When diffusion of the N self-interstitial along the Σ13 (510)[001] symmetric tilt grain boundary in rock-salt TiN is calculated with RPBE (remark: not checked against measurements), the migration barrier (along [001]) is 1.16 eV.
When vacancy-assisted niobium migration in titanium trialuminide [I4/mmm, no. 139] (from substitutional Nb on the Al sublattice plus an Al vacancy, the most stable pair having Nb on an Ti site) is calculated with RPBE on r2SCAN geometries (remark: not checked against measurements; activation energies built on it missed their lab check), the migration barrier (within the (001) plane) is 1.44 eV, the upper bound on the migration barrier (in all three dimensions) is 1.93 eV and the top of the highest hop in which the guest moves (above the lowest guest-vacancy pair) is 1.44 eV.
We ran PBEsol on r2SCAN geometries on vacancy-assisted rhodium migration in hafnium monocarbide [Fm3̄m, no. 225] (on the C sublattice, in a pair with one C vacancy) (remark: not checked against measurements; activation energies built on it missed their lab check) and found that its migration barrier (in all three dimensions) is 3.03 eV and its top of the highest hop in which the guest moves (above the lowest guest-vacancy pair) is 1.16 eV.
We ran r2SCAN meta-GGA on vacancy-assisted palladium migration in molybdenum disilicide [I4/mmm, no. 139] (on the Mo sublattice, in a pair with one Mo vacancy) (remark: not checked against measurements; an upper bound; activation energies built on it missed their lab check) and found that its migration barrier (within the (001) plane) is 6.23 eV, its upper bound on the migration barrier (in all three dimensions) is 7.15 eV and its top of the highest hop in which the guest moves (above the lowest guest-vacancy pair) is 4.65 eV.